{"compound": "orthorhombic In₃Ir₂TiZr₂ (0 1 0)", "space_group": "Amm2, no. 38", "system": "d_slab = 12.9 Å", "method": "r²SCAN", "work function φ [eV]": 3.9}
{"compound": "Al₃NbRh₂", "system": "(110)-oriented slab, roughly 8 angstroms thick, using the ordered phase's crystallographic axes", "method": "GGA-PBEsol", "work function φ [eV]": 4.6}
{"compound": "orthorhombic BNTi₂ (1 0 0)", "space_group": "Cmcm, no. 63", "system": "d_slab = 4.7 Å", "method": "r²SCAN", "work function φ [eV]": 3.7}
{"compound": "tetragonal AuRu₄Sc₅ (1 1 0)", "space_group": "P4/mmm, no. 123", "system": "d_slab = 9.1 Å", "method": "r²SCAN", "work function φ [eV]": 4.0}
{"compound": "cubic CuSn₂ (1 1 1)", "space_group": "Fm3̄m, no. 225", "system": "d_slab = 18.5 Å", "method": "LDA", "work function φ [eV]": 4.4}
{"compound": "cubic CoSe₂ (0 0 1)", "space_group": "Fd3̄m, no. 227", "system": "d_slab = 4.8 Å", "method": "HSE", "work function φ [eV]": 5.1}
{"compound": "tetragonal Ag₂Cu₃ (0 0 1)", "space_group": "I4/mmm, no. 139", "system": "d_slab = 8.7 Å", "method": "vdW-DF-cx", "remark": "doubtful", "work function φ [eV]": 4.3}
{"compound": "NiSi₂Y₂", "system": "(001)-oriented slab, roughly 9 angstroms thick, using the ordered phase's crystallographic axes", "method": "MS0", "work function φ [eV]": 2.9}
{"compound": "trigonal ordered Sr₀.₅Ca₀.₅AuZn (112̄0)", "space_group": "P3̄m1, no. 164", "system": "d_slab = 11.3 Å", "method": "LDA", "work function φ [eV]": 2.7}
{"compound": "ReB2-type B₂Ru (101̄0)", "space_group": "P6₃/mmc, no. 194", "system": "d_slab = 10.0 Å", "method": "v2-sregTM", "work function φ [eV]": 5.0}
{"compound": "monoclinic CMo₂N₃Nb₂ (1 1 0)", "space_group": "P2/m, no. 10", "system": "d_slab = 12.7 Å", "method": "WC", "work function φ [eV]": 3.2}
{"compound": "tetragonal Rh₈W (1 1 0)", "space_group": "I4/mmm, no. 139", "system": "d_slab = 11.4 Å", "method": "r2SCAN+D3(BJ)", "work function φ [eV]": 4.8}
{"compound": "orthorhombic CCrMn₂ (1 1 0)", "space_group": "Cmcm, no. 63", "system": "d_slab = 12.6 Å", "method": "GGA-PBEsol", "remark": "doubtful", "work function φ [eV]": 4.3}
{"compound": "tetragonal GaHfSc₂ (1 1 0)", "space_group": "P4/mmm, no. 123", "system": "d_slab = 9.0 Å", "method": "PBEsol+SOC", "work function φ [eV]": 3.7}
{"compound": "Zr6ZnSb2", "space_group": "P-62m", "system": "(10-10) surface, 13.2 Å film", "method": "r²SCAN", "work function φ [eV]": 3.7}
{"compound": "Mg3RhCu2In3", "system": "(10-10) film, about 13 Å thick (on the ordered crystal's own axes), with Hg for the outermost In", "method": "AM05", "work function φ [eV]": 3.5}
{"compound": "trigonal Cu₂Rh (0001)", "space_group": "P3̄m1, no. 164", "system": "d_slab = 18.8 Å", "method": "HSE12s", "remark": "doubtful", "work function φ [eV]": 4.7}
{"compound": "HfS₄Sb", "system": "substitutional P impurity at the S site (next to 2 Hf and 1 Sb) in a sheet, 1 of 24 replaced", "method": "HSE", "work function φ [eV]": 6.0}
{"compound": "orthorhombic AlRuZr (1 0 0)", "space_group": "Cmcm, no. 63", "system": "d_slab = 8.2 Å", "method": "r²SCAN", "work function φ [eV]": 4.3}
{"compound": "tetragonal CoNi₂Pt (1 1 0)", "space_group": "P4mm, no. 99", "system": "d_slab = 3.7 Å", "method": "GGA-PBEsol", "work function φ [eV]": 5.3}
{"compound": "NbMo2Se6", "space_group": "Cm", "system": "sheet, 2 layers", "method": "rVV10", "work function φ [eV]": 5.6}
{"compound": "rhombohedral Ba₂CuNi (112̄0)", "space_group": "R3m, no. 160", "system": "d_slab = 6.4 Å", "method": "LDA", "remark": "doubtful", "work function φ [eV]": 1.6}
{"compound": "orthorhombic NiO₂Sb (1 1 0)", "space_group": "C222₁, no. 20", "system": "d_slab = 8.8 Å", "method": "GGA-PBEsol", "work function φ [eV]": 3.6}
{"compound": "orthorhombic FeGeMn (0 1 0)", "space_group": "Pmmn, no. 59", "system": "d_slab = 3.8 Å", "method": "HSE12s", "work function φ [eV]": 4.3}
{"compound": "ScRhCuAl", "space_group": "F-43m", "system": "(110) surface, 13.1 Å film", "method": "LDA", "work function φ [eV]": 4.2}
{"compound": "AgGa₂S₅Sb", "system": "substitutional Sn impurity at the Sb site in a sheet, 1 of 4 replaced", "method": "HSE", "remark": "doubtful", "work function φ [eV]": 4.4}
{"compound": "Fe₂Si₄Zr₃", "system": "(010)-oriented slab, roughly 8 angstroms thick, using the ordered phase's crystallographic axes", "method": "HISS", "remark": "doubtful", "work function φ [eV]": 4.3}
{"compound": "tetragonal HfPd₄Zn₅ (1 0 1)", "space_group": "P4/mmm, no. 123", "system": "d_slab = 9.1 Å", "method": "r²SCAN", "work function φ [eV]": 4.3}
{"compound": "Mg₃Sr₄", "system": "(110)-oriented slab, ~9 Å thick, outermost Mg replaced by Zn", "method": "GGA-PBEsol", "work function φ [eV]": 2.6}
{"compound": "IrPt", "system": "(001) film, about 8 Å thick", "method": "HISS", "work function φ [eV]": 5.8}
{"compound": "Nb2C", "space_group": "P-3m1", "system": "(10-10) surface, 13.5 Å film", "method": "r²SCAN", "work function φ [eV]": 3.2}
{"compound": "rhombohedral Cu₂Ru₃TaTi₄ (112̄0)", "space_group": "R3m, no. 160", "system": "d_slab = 4.3 Å", "method": "r²SCAN", "work function φ [eV]": 4.2}